DFT results

formula & system & theory & remark & log10 of the rate constant of the reaction from the adsorbed state in s⁻¹ (250 °C) \\
\hline
β-Si3N4(0001) with 6.0 OH and 6.0 NH per nm², carrying the product of Ru(dmbd)(CO)3 → Ru(dmbd)(CO)2* + CO & reaction Ru(dmbd)(CO)2* + H2 → RuH(CO)2(dmbd·H)*, 1.50 nm² cell, gas at 10 Pa & transition-state theory on rev-vdW-DF2//r²SCAN+rVV10 & not checked against measurements; a lower path may exist; the saddle may be that of another motion; the slab has a lower form & 6.3 \\
SiOCH model surface of methylated a-SiO$_{2}$ (2.8 Si-CH$_{3}$/nm², 1.4 OH/nm²) & reaction [C4H10O3P]* + Ru(tmm)(CO)3 → [C4H10O3P]Ru(tmm)(CO)2* + CO (Ru(tmm)(CO)3 = tricarbonyl(trimethylenemethane)ruthenium) at a full inhibitor layer of butylphosphonic acid (bound by BuPO3H2 + OH* → PC4H10O3* + H2O; 0.7 per nm²), 1.45 nm² cell, gas at 10 Pa & transition-state theory on rev-vdW-DF2//r²SCAN+rVV10 & not checked against measurements; an unconfirmed saddle; one patch of a glass that a learned potential made; the slab may have a lower form; with estimated vibrations & -4.3 \\
amorphous HfO$_{2}$ with 6.7 OH/nm² & reaction O-[C5H13O2Si]* + Hf(NEtMe)4 → O-Hf(NEtMe)3* + [C5H13O2Si]NEtMe* (Hf(NEtMe)4 = tetrakis(ethylmethylamido)hafnium) at a full inhibitor layer of trimethoxy(propyl)silane (bound by Si(nPr)(OMe)3 + H* → SiC5H13O2* + CH4O; 2.5 per nm²), less one molecule per cell,, 1.19 nm² cell, gas at 10 Pa & transition-state theory on ωB97M-V//r²SCAN+rVV10 & not checked against measurements; an unconfirmed saddle; crowded by its periodic images; one patch of a glass that a learned potential made; with estimated vibrations & -4.8 \\
clean Ru(0001) & reaction Hf(NEtMe)4 → Hf(NEtMe)3* + NEtMe* (Hf(NEtMe)4 = tetrakis(ethylmethylamido)hafnium), 1.01 nm² cell, gas at 10 Pa & transition-state theory on optB88-vdW//r²SCAN+rVV10 & r2SCAN+rVV10 missed its lab check on sticking probabilities; crowded by its periodic images; with estimated vibrations & 6.1 \\